Simulation summary

[r2SCAN] beta-TiBa₂O₄: magnetic moment = 0.00 Bohr magnetons per atom
[r2SCAN] FeBaK₂S₄ (space group C2, #5): magnetic moment = 0.00 Bohr magnetons per atom
[r2SCAN] Nb2Ir2GaAs (space group P-4m2): magnetic moment = 0.00 Bohr magnetons per atom
[r2SCAN] Fe5Pt3N (space group I-4m2): magnetic moment = 1.81 Bohr magnetons per atom
[PBE] AlNa₅O₄ (space group Pmmn, #59): magnetic moment = 0.00 Bohr magnetons per atom
[HSEsol] PdFr₂Cl₄ (space group I4/mmm, #139): magnetic moment = 0.00 Bohr magnetons per atom
[r2SCAN+U] TiFe₃O₆ (space group P1, #1): magnetic moment = 0.50 Bohr magnetons per atom
[r2SCAN] Be₄NiTi (space group Cmmm, #65): magnetic moment = 0.00 Bohr magnetons per atom